Computed values

HSE06 run on tetragonal Ba1 Ga2 Nb2 O12 Sr3 in P42/mcm, no. 132 finished: calculated Eg^SOC = 4.81 eV
r²SCAN run on trigonal B6 Sn1 in P3m1, no. 156 finished: density = 3.82 g/cm^3, E_hull (compound itself excluded from the hull) = 79 meV/atom, cohesive energy per atom = 5.69 eV per atom, electronic density of states at the Fermi level N(EF) = 0.06 per eV per atom
r²SCAN run on orthorhombic B1 Ca1 Cl1 N2 Sr1 in Pnma, no. 62 finished: ΔHf = -1.7 eV per atom
r²SCAN run on orthorhombic La1 N8 Sr1 Ta4 in Amm2, no. 38 finished: net magnetic moment μ = 0.0 μB per atom
HSE06 run on orthorhombic CsAgF4 (cesium tetrafluoroargentate(III)) in Cmc21, no. 36 finished: calculated Eg^dir = 3.91 eV, calculated Eg^SOC = 3.88 eV
r²SCAN run on cubic Co2 Mn1 V1 in Fm-3m, no. 225 finished: maximum atomic magnetic moment μ_max = 3.36 Bohr magnetons, magnetization = 1.45 T, absolute spin polarisation at the Fermi level = 74 %, energetic preference for ferromagnetism over the lowest-lying alternative ordering = 110 meV per magnetic atom
an estimate of Ce³⁺'s light (r2SCAN+U ΔSCF and a learned potential's force constants) run on La3Al5O12 garnet finished: Ce(III) luminescence Stokes shift (est.) = 0.35 eV, est. emission FWHM per band (Ce³⁺ doublet, 300 K) = 263 meV
HSE06 run on cubic Au1 In1 Zr1 in F-43m, no. 216 finished: calculated band gap = 0.7 eV
r²SCAN run on tetragonal Ba2 Si2 Te1 in I-42d, no. 122 finished: volume per atom = 40 Å3/atom
r2SCAN+rVV10 run on orthorhombic Ag2 Sb1 Tb5 in Pna21, no. 33, (100) surface plane finished: specific surface energy = 1.3 J m⁻²
r²SCAN run on rhombohedral Al1 H6 Y1 in R-3m, no. 166 finished: shear modulus = 56 GPa, E-modulus = 135 GPa
r²SCAN run on trigonal N5 Tb4 Zr2 in P-3m1, no. 164 finished: ΔHf = -1.8 eV per atom
HSE06, as a correction to r2SCAN+rVV10 run on orthorhombic F6 O2 Ta1 V1 in Amm2, no. 38, (010) surface plane finished: ionisation potential at the HSE06 level = 11.00 eV, hybrid-functional (HSE06) electron affinity at the most stable facet = 6.86 eV
r²SCAN run on orthorhombic Co3 Ga1 Sb2 Ta3 in Imm2, no. 44, (010) surface plane, without spin polarization finished: specific surface energy = 1.4 J m⁻²
a learned potential, on a structure that the potential relaxed and DFT didn't run on trigonal C1 N2 Zr6 in P-31m, no. 162 finished: V_MLIP (MLIP-relaxed geometry, not DFT-relaxed) = 16.36 Å3/atom, MLFF formation energy E_form of the MLFF-optimised structure without DFT re-optimisation = -1.117 eV per atom, energy relative to competing phases from a machine-learning potential, on a geometry optimized with the potential but not with DFT = 38 meV/atom
r²SCAN run on Nb3Mo2Si3C in P63/mcm, (11-22) surface finished: work function φ = 4.3 eV
r2SCAN+rVV10 run on rhombohedral Al16 Sb19 in R3, no. 146 finished: volume per atom = 30 Å3/atom
rev-vdW-DF2 run on rhombohedral H2 Hf2 N3 in R-3m, no. 166 finished: volume per atom = 10 Å3/atom
HSE06 run on chalcopyrite CuBSe2 finished: calculated Eg^dir = 2.38 eV, calculated Eg^SOC = 2.34 eV, density = 5.68 g/cm^3, E_hull (compound itself excluded from the hull) = -8 meV/atom
r²SCAN run on rhombohedral Ge7 Ni18 Si2 in R3m, no. 160 finished: shear modulus = 38 GPa, E-modulus = 106 GPa
r²SCAN run on cubic Al1 Co2 W1 in Fm-3m, no. 225, (211) surface plane finished: work function φ = 4.4 eV
r²SCAN run on orthorhombic Ge1 H2 O4 Sr1 in Fdd2, no. 43 finished: calculated band gap = 4.5 eV
r²SCAN run on Ti4GaGe in Pmma finished: B0 = 135 GPa
r²SCAN run on Ru2HfSi in Fm-3m finished: volume per atom = 15 Å3/atom
HSE06 run on monoclinic Ca1 O9 Si4 in C2, no. 5 finished: calculated Eg^dir = 6.80 eV
r2SCAN+U+rVV10 run on monoclinic Cs2 La2 O10 Ti3 in C2/c, no. 15 finished: net magnetic moment μ = 0.0 μB per atom
HSE06 run on tetragonal Al6 As16 Be5 Ge5 in P-4, no. 81 finished: net magnetic moment μ = 0.0 μB per atom
HSE06 run on tetragonal Ca1 O3 Rh1 in I4/m, no. 87 finished: calculated band gap = 0.7 eV
r2SCAN+rVV10 run on tetragonal Al2 Hg3 Mg8 S2 Se12 in P-4m2, no. 115 finished: density = 4.43 g/cm^3, E_hull (compound itself excluded from the hull) = 100 meV/atom, cohesive energy per atom = 3.38 eV per atom
r²SCAN run on orthorhombic Al1 B2 Ru2 in Cmmm, no. 65 finished: ΔHf = -0.4 eV per atom
r2SCAN+rVV10 run on PtRuP8F24 in Amm2, (010) surface finished: ionisation energy = 6.0 eV
r2SCAN, against HSE06's band edges run on Ca2HfSiO6 in P21/c, interstitial Cu finished: donor ionization energy ΔED from the conduction band edge = 1.46 eV, energy of the defect's acceptor level (E_VBM = 0) = 5.19 eV, energy separation between the deepest defect level and the nearest band edge = 2.17 eV